DFT results

crystal	space group	case	functional	remark	largest single-site spin moment (m_max) [Bohr magnetons]	measured
rutile-type nickel fluoride	-	-0.8% biaxial strain parallel to (001)	PBE+U	-	1.767	unstrained NiF2 (rutile, P42/mnm): ordered moment 2 μB (for Ni)
Cr₅Ga₂B₃	R3̄m, no. 166	-	DFT-PBE	-	0.320	-
V₇FeO₁₂F₄	Amm2, no. 38	-	DFT-r2SCAN	-	4.130	-
NiAuP₃	C2/m, no. 12	-	DFT-PBE	-	0.000	-
NiNbO₃	P1, no. 1	-	PBE+U	-	1.740	-
Sr₂CrAlO₅	Ima2, no. 46	-	DFT-r2SCAN	-	2.810	-
CuIn₂SnO₆	P6̄m2, no. 187	pressurized to 5 GPa	DFT-r2SCAN	-	0.712	-
Sr2NiSn3O9	Fmm2	-	DFT-r2SCAN	-	1.660	-
CoTeO₃F	P2₁/c, no. 14	-	DFT-r2SCAN	-	3.050	-
Ni₂HfTiO₆	R3, no. 146	-	DFT-PBEsol	-	1.520	-
VMoSTe₃	P3m1, no. 156	at the lattice parameters of WMoSTe₃	DFT-PBE	-	1.274	-
CoSbO₄	I4̄m2, no. 119	+1.6% biaxial strain in (100), no Poisson relaxation	DFT-PBEsol	doubtful	0.929	-